Computed values

Formula	Space group	System	Functional	Remark	Total magnetic moment per atom [μ_B/atom]
trirutile Ta2VO6	-	ε_biax = +3% in the (001) plane, all other strains zero	r2SCANh	not the ground state	0.33
FeCo2Pb	Fm-3m	using the FeCo2Ga cell parameters	SCAN	-	1.47
FeMnNi3	Cmcm	-	SOGGA	-	1.60
Sr2YRuO6	P4/mmm	-	r²SCAN	doubtful	0.29
Zr2CoNiPb2	P-4m2	-	r2SCAN+rVV10	-	0.15
La2FeHgO6	R-3	R-3 order with 57% unlike pairs	GGA-PBEsol	doubtful	0.20
MoCo4Pt	F-43m	ε_biax = +3% in the (001) plane, all other strains zero	DFT-LDA	-	0.47
Ni2P2O7	C2/m	-	r²SCAN	-	0.36
LiLa2RuO6	C2/m	-3.6% biaxial strain parallel to (001)	WC	-	0.30
ZrTiCo2	Fm-3m	-2.4% biaxial strain in the (111) plane, other dimensions held	GGA-PBEsol	-	0.00
CuCrO2	P63/mmc	-0.75% biaxial strain parallel to (0001)	GGA-PBEsol	-	0.75
MnRu2In3	P4/mmm	using the MnCo2In3 cell parameters	DFT-LDA	-	0.40
Zr2CrWN4	C2/m	-	GGA-PBEsol	-	0.33
Rh3Co4Ag	Cm	-	r²SCAN	-	1.24
Co2Rh3Al4	Pmmm	-	r²SCAN	-	0.52
LuCoF5	C2/c	-	GGA-PBEsol	-	0.43
TaRuCoCu	Pmmm	-	HSE	-	0.34
Y2Co6Al3B	P-6m2	-	MVS	doubtful	0.30
CrInF6	R-3	-	HLE16	-	0.38
CoPt4Fe3	I4/mmm	-	v2-sregTM	not the ground state; doubtful: the cells may be in different spin or electronic states, so their differences needn't come from the stated change	1.27
Fe3Co3PdNi5	Pmm2	external pressure of 12 GPa	SOGGA	-	1.36
CoPb2	C2/m	-	HSE	doubtful: it relaxed to a cell whose proportions differ from the given one's by over 8%	0.58
NbCoNiAl	F-43m	-	WC	doubtful	0.16
MnFe4Pt2Ni	P2/m	P2/m site ordering	r²SCAN	-	2.16